Simulation summary

HSE06 run on beta-N4Si3 (P6_3/m), V_N–B_Si pair, charge -1, spin 1/2, on the N site with 3 Si at a mean 1.73 Å, about Cs symmetry, nucleus: N with 3 Si at 1.73 to 1.74 Å, 4.3 Å from the atom with the most spin, mean of 2 alike (remark: this charge is never the stable one) finished: a_iso(¹⁴N) = 4.11 MHz, dipolar hyperfine coupling T of ¹⁴N (A∥ = A_iso + 2T) = 0.18 MHz, ¹⁴N NQCC = -2.34 MHz, η_Q = 0.14, net unpaired spin inside the atomic Voronoi polyhedron = 0.006 electrons, PAW-sphere s spin population of the atom = 0.001 electrons